1. LiMg₁₄Ti (Amm2): PBEsol D_calc 1.886 g/cc, mean nearest-neighbour (NN) spacing 3.060 angstrom, lattice constant a 10.04 angstrom, b-axis lattice constant 6.379 angstrom, cell parameter along the c axis 10.86 angstrom, average distance from the Ti site to its 12 nearest neighbors 3.093 angstrom
2. WSe3 (P4/ncc): PBE D_calc 5.325 g/cc, mean nearest-neighbour (NN) spacing 2.366 angstrom, lattice constant a 6.240 angstrom, cell parameter along the c axis 13.48 angstrom, mean radius of the first coordination shell around the selenium site 2.432 angstrom
3. Ca2TiMnO6 (Fm-3m): PBEsol (remark: not the ground state) D_calc 4.312 g/cc, mean nearest-neighbour (NN) spacing 2.025 angstrom, lattice constant a 7.546 angstrom, average distance from the Ca site to its 12 nearest neighbors 2.668 angstrom
4. Cu₄S₂SeTe (P3m1): PBEsol (remark: doubtful) D_calc 5.681 g/cc
5. Pt2S2SeTe (P3m1): PBE+D3(BJ) D_calc 9.156 g/cc, mean nearest-neighbour (NN) spacing 2.526 angstrom, lattice constant a 3.570 angstrom, cell parameter along the c axis 21.72 angstrom, average distance from the Pt site to its 6 nearest neighbors 2.547 angstrom
6. h-ScN (P63/mmc): PBEsol D_calc 3.728 g/cc, mean nearest-neighbour (NN) spacing 2.131 angstrom, lattice constant a 3.690 angstrom, cell parameter along the c axis 4.453 angstrom, average distance from the Sc site to its 4 nearest neighbors 2.155 angstrom; vs observed: ScN (NaCl type, Fm-3m): density = 4.34 g/cm³ (298 K)
7. Ag₂CdGeSe₄ (Fmm2): PBEsol D_calc 5.785 g/cc, mean nearest-neighbour (NN) spacing 2.480 angstrom
8. CuZnO2 (R3m): PBE D_calc 5.572 g/cc, mean nearest-neighbour (NN) spacing 1.963 angstrom
9. zinc-blende AlP (F-43m), +2% biaxial strain in the (001) plane: PBEsol D_calc 2.311 g/cc, mean nearest-neighbour (NN) spacing 2.383 angstrom, shortest bond length from P to its first coordination sphere 2.383 angstrom, first-shell P bond distance (max.) 2.383 angstrom, out-of-plane strain normal to (001) -2.123 %; vs observed: unstrained AlP (cubic, F-43m): density = 2.4 g/cm³ (300 K)
10. YPtAl (P-62m): r2SCAN D_calc 8.764 g/cc, mean nearest-neighbour (NN) spacing 2.763 angstrom, lattice constant a 7.037 angstrom, cell parameter along the c axis 4.122 angstrom, average distance from the Al site to its 4 nearest neighbors 2.700 angstrom
11. Bi₂O₂S (I4/mmm): PBE D_calc 8.768 g/cc, mean nearest-neighbour (NN) spacing 2.514 angstrom, lattice constant a 3.876 angstrom, cell parameter along the c axis 12.15 angstrom, average distance from the S site to its 20 nearest neighbors 3.516 angstrom
12. Pb₄SeTe₃ (P3m1): PBE D_calc 6.326 g/cc, mean nearest-neighbour (NN) spacing 3.117 angstrom, lattice constant a 5.461 angstrom, cell parameter along the c axis 13.12 angstrom, average distance from the Pb site to its 4 nearest neighbors 3.156 angstrom
13. GdPtSb (F-43m): PBEsol D_calc 11.10 g/cc, mean nearest-neighbour (NN) spacing 2.845 angstrom, lattice constant a 6.570 angstrom, average distance from the Gd site to its 4 nearest neighbors 2.845 angstrom
14. HfGeSi2O8 (I-4m2): PBE D_calc 5.793 g/cc, mean nearest-neighbour (NN) spacing 1.710 angstrom, lattice constant a 6.429 angstrom, cell parameter along the c axis 6.037 angstrom, average distance from the Ge site to its 8 nearest neighbors 2.135 angstrom
15. PbSi3C4 (Amm2): PBEsol D_calc 5.847 g/cc, mean nearest-neighbour (NN) spacing 1.925 angstrom, lattice constant a 3.231 angstrom, b-axis lattice constant 6.503 angstrom, cell parameter along the c axis 9.180 angstrom, average distance from the Pb site to its 4 nearest neighbors 2.158 angstrom
16. PdPt₂ (P6₃/mmc): PBE D_calc 17.39 g/cc, mean nearest-neighbour (NN) spacing 2.633 angstrom, lattice constant a 4.516 angstrom, cell parameter along the c axis 5.367 angstrom, mean radius of the first coordination shell around the platinum site 2.854 angstrom